Compound  Space group  System  Method  Remark  Result  experiment
lanthanum(III) selenide(010) slab  P2_1/m  t_film = 10.6 Å  HISS  -  theoretical energy gap 2.36 eV  bulk La2Se3 (I-43d): band gap 2.3 eV
SnGeSi4  Pm  P_Si (site 4 of 8), 1 of 16 replaced  SevenNet-l3i5 (machine-learned potential)  -  substitution energy E_sub 0.25 eV  -
In3Ir2Sc3(10-10) slab  P-62m  t_film = 12.8 Å  hybrid DFT (HSE06)  doubtful  electronic density of states near the Fermi level (within about 0.2 eV) 0.518 states/eV per atom  -
Zr3TiV8N4  I4mm  -  SG4  -  mean atomic volume 12.5 Å^3/atom  -
W2VSi6  C222  -  DFT (r2SCAN)  -  electronic density of states near the Fermi level (within about 0.4 eV) 0.264 states/eV per atom  -
MgLiBN2  I-4m2  V_Mg (q = 0), pure-element reservoirs, 45-atom supercell  DFT (PBEsol)  doubtful  formation energy E_f 6.61 eV  -
LiK2Sb  Cmcm  Li_i (q = 0), 32 atoms per supercell  r2SCAN+rVV10  doubtful: the moment doesn't fit the electron count, so bands are partly filled on this k-mesh  net μ_spin per cell 0.750 μB; max. atomic spin moment ms 0.072 μB  -
GaHf2N(10-10) slab  P6_3/mmc  t_film = 11.0 Å  hybrid DFT (HSE06)  -  theoretical energy gap 0.00 eV  -
Ti3SiC  -  (001) surface slab, roughly 12 angstroms thick, using the ordered phase's crystallographic axes, outermost titanium atoms replaced by hafnium  hybrid DFT (HSE06)  -  electronic density of states near the Fermi level (within about 0.2 eV) 0.484 states/eV per atom  -
GaInAsSb  P222_1  -  HISS  -  theoretical maximum gap around the Fermi energy 0.424 eV; theoretical gap between the highest occupied and lowest unoccupied levels 0.424 eV  -
CoFeSb4(110) slab  P2/m  t_film = 11.2 Å  hybrid DFT (HSE06)  doubtful  WF 4.68 eV  -
Ca2VO3  C2/m  neutral O vacancy (next to 3 Ca and 3 V), 48-atom cell, from the pure elements  DFT (PBEsol)  -  formation energy E_f 5.80 eV  -
Al6Mo2TiSc7  C2  -  PET-OMAD-S (machine-learned potential)  -  mean atomic volume 18.2 Å^3/atom  -
BiRh2La2  -  (100) surface slab, roughly 8 angstroms thick, using the ordered phase's crystallographic axes, outermost lanthanum atoms replaced by praseodymium  DFT (PBEsol)  -  WF 3.05 eV  -
BiSn2SbTe5(010) slab  Cm  t_film = 6.2 Å  DFT (r2SCAN)  -  E_vac − E_CBM 3.65 eV  -
Zn4Zr3Se  I4/mcm  -  r2SCAN-L  -  electronic density of states near the Fermi level (within about 0.4 eV) 0.502 states/eV per atom  -
CrAgRb2Cl6  P1  -  hybrid DFT (HSE06)  -  net μ_spin per cell 9 μB; max. atomic spin moment ms 2.903 μB  -
Zn5Co6Hf  -  (010) surface slab, ~12 Å slab cut parallel to {110} of the cubic parent structure, with In occupying the outermost Zn sites  WC  -  theoretical energy gap 0.00 eV  -
TeOSe  P2_1/m  P_Se, 1 of 8 replaced  PET-OMat-S+D3(BJ) (machine-learned potential)  -  substitution energy E_sub 1.22 eV  -
Ta6C3N  R3  B_C (site 3 of 3), 1 of 12 replaced  hybrid DFT (HSE06)  -  electronic density of states near the Fermi level (within about 0.4 eV) 0.331 states/eV per atom  -
CoCuS2(11-20) slab  R-3m  t_film = 11.6 Å  DFT (r2SCAN)  -  theoretical direct band gap 0.394 eV  -
TlAgO2  R-3m  -  DFT (LDA)  -  mean atomic volume 15.9 Å^3/atom  -
ZnKSb(11-20) slab  P-6m2  t_film = 9.0 Å  optPBE-vdW  doubtful: it includes the strain energy of another functional's geometry  surface energy γ 0.47 J/m²  -
Sr2CoO2Cl2  I4/mmm  Fe substituting for Co, 1 in 5  PBEsol+DMFT  -  largest lasting magnetic moment of any d shell in the paramagnetic regime 3.771 μB; largest instantaneous d-electron local moment 3.801 μB  -